Computed values

| Formula | Symmetry | Method | Real part of the relative permittivity at 633 nm | Absorptive part ε2 of the complex permittivity for 633 nm light |
|---|---|---|---|---|
| LaScZn17 | No. 160 | r2SCAN | 1.1 | 34 |